First-principles data

| compound | symmetry | method | result |
|---|---|---|---|
| trigonal intermetallic NiCu2Zn6 | P-3m1, #164 | r²SCAN | L* value 83; CIELAB red-green coordinate a* -4; b* -3; C* (CIELAB color) 5 |
| MgAg6Au5 | C2/m | r²SCAN | mean Bader effective charge QB of Mg 1.62 e; mean Bader effective charge QB of Ag 0.04 e; mean Bader effective charge QB of Au -0.37 e |
| cubic intermetallic HfRhIrAl | F-43m, #216 | r²SCAN | reflectance at 450 nm 32 %; reflectance at 550 nm 46 %; reflectance at 633 nm 49 %; reflectance at 650 nm 48 % |
| monoclinic intermetallic La3Pd4Zn4 | C2/m, #12 | r²SCAN | formation energy from the elements -0.68 eV/atom |
| monoclinic thallium strontium uranium telluride (Tl3Sr2UTe6) | C2/m, #12 | r²SCAN+rVV10 | magnetization M 0.00 μB per atom |
| monoclinic intermetallic MgAg2ZnGa2 | P21/m, #11 | r²SCAN | σ_abs/V for a small spherical nanoparticle in water at λ = 400–700 nm 9.8 μm²/μm³; σ_abs/V for a small spherical nanoparticle in water at λ = 700–1350 nm 3.1 μm²/μm³ |
| orthorhombic CsHfON | Pca21, #29 | r²SCAN | valence-band separation Ev1 − Ev2 0.04 eV |
| hexagonal intermetallic Hf6MnIn2 | P-62m, #189 | r²SCAN | largest local spin moment inside an integration sphere 2.44 μB |
| BaBi2As2 | R-3m | r²SCAN+rVV10 | formation energy from the elements -0.48 eV/atom |
| monoclinic intermetallic AuIn3Sn | C2/m, #12 | r²SCAN | reflectance at 450 nm 79 %; reflectance at 550 nm 79 %; reflectance at 633 nm 80 %; reflectance at 650 nm 80 % |
| tetragonal Ag3SbSe4 | I-42m, #121 | r²SCAN+rVV10 | electric field gradient Vzz at Sb 0.63 ×10²¹ V/m²; EFG asymmetry parameter η at the Sb site 0.00; size of the Sb NMR quadrupolar coupling CQ 8.25 MHz; highest NQR transition frequency for Sb 2.48 MHz; electric field gradient Vzz at Se 39.4 ×10²¹ V/m²; EFG asymmetry parameter η at the Se site 0.06 |
| Rb2U2ZrSe6 | C2/m | r²SCAN+rVV10 | mean Bader effective charge QB of Rb 0.81 e; mean Bader effective charge QB of U 1.85 e; mean Bader effective charge QB of Zr 1.98 e; mean Bader effective charge QB of Se -1.22 e |
| trigonal La2GeBr2 | P-3m1, #164 | r²SCAN+rVV10 | mean atomic volume 33.3 Å³ per atom |
| monoclinic C12H8CoN10 | C2/m, #12 | r²SCAN+rVV10 | electron effective mass along an axis tilted 16 degrees from [10−1] 5.0 m0; effective electron mass at 34° to the ab-plane normal 8.8 m0; conduction-band effective mass along b 34 m0 |
| Sr3Au3Sn | C2/m | r²SCAN | D(EF) with spin-orbit interaction 0.49 per eV per atom |
| Y2Ta4Ga3N3 | C2/c | r²SCAN | Ga 4p PDOS per atom integrated over occupied states 2.3; Ga 4p-band center vs. EF (occupied states) -3.46 eV; N 2p PDOS per atom integrated over occupied states 4.0; N 2p-band center vs. EF (occupied states) -6.20 eV |